Simulation summary

With DFT (r2SCAN), we obtain for a P-on-Si substitution in β-N4Si3 (P63/m) (charge -1, atom: N with 2 Si at 1.74 Å and 1 P at 1.77 Å, 1.7 Å from the defect) a Bader charge of N (ground state) of -2.19 e and a change in the Bader charge of N (from the perfect crystal) of 0.12 e.
With DFT (r2SCAN), we obtain for the complex formed by the F interstitial and an Al-on-Ga substitution in gallium nitride GaN (charge +1, atom: N with 1 F at 1.54 Å and 3 Ga at 1.96 to 2.02 Å, 1.5 Å from the defect) a Bader charge of N (ground state) of -0.80 e.
Calculations on an N atom (in C6H14NSi; bonded to 2 C and Si; accepting an H bond from O) of the adsorbed product of the step O-H* + SiMe3(NC4H8) → O-SiMe2(NC4H8)* + CH4 on α-cristobalite SiO2(101) with 4.9 single silanols per nm² (coverage 0.61 per nm²) with r2SCAN on r2SCAN+rVV10 geometries (remark: the product may have lower forms) yield a Bader charge of N (ground state) of -1.48 e, a Bader charge of N (with the core hole, counting its charge) of -1.31 e and an adsorbate's gain of Bader electrons with the core hole (which overstates the charge transfer) of 0.14.
Calculations on an Y-on-Al substitution in aluminum nitride AlN (charge 0) with DFT (r2SCAN) yield a Bader charge of N (mean over 4 atoms 2.2 Å from the defect's centre) of -2.27 e, a Bader charge of N (one atom 2.9 Å from the defect's centre) of -2.40 e, a Bader charge of Al (mean over 3 atoms 3.1 Å from the defect's centre) of 2.40 e, a Bader charge of Al (mean over 7 atoms 3.2 Å from the defect's centre) of 2.40 e, a Bader charge of N (mean over 2 atoms 3.6 Å from the defect's centre) of -2.40 e and a Bader charge of Al (one atom 4.9 Å from the defect's centre) of 2.40 e.